Simulation summary

With GGA-PBEsol, we obtain for Ta<sub>2</sub>NbB<sub>4</sub> (P1) a N(E) within ~0.4 eV of E<sub>F</sub> of 0.279 states/eV per atom and an enthalpy of mixing ΔH<sub>mix</sub> from the Immm end members Ta<sub>3</sub>B<sub>4</sub> and Nb<sub>3</sub>B<sub>4</sub> of -5.430 meV atom⁻¹. With r²SCAN+rVV10+SOC, we obtain for Pb substituting for Ge (site 1 of 2) in Y8Ge5Te (I-4) (1 in 10) a N(E) within ~0.4 eV of E<sub>F</sub> of 0.672 states/eV per atom. With r²SCAN, we obtain for Ti<sub>4</sub>CuPt<sub>3</sub>Al<sub>8</sub> (I4/mmm) (remark: doubtful: the average over energy may be far from the value at the Fermi level itself, and can even change the other way) a N(E) within ~0.4 eV of E<sub>F</sub> of 0.432 states/eV per atom. With r²SCAN, we obtain for Hf substituting for Sc (next to 12 Co, 1 Sc and 3 Zr) in Sc3ZrCo8 (R3m) (1 in 9) a N(E) within ~0.4 eV of E<sub>F</sub> of 1.237 states/eV per atom.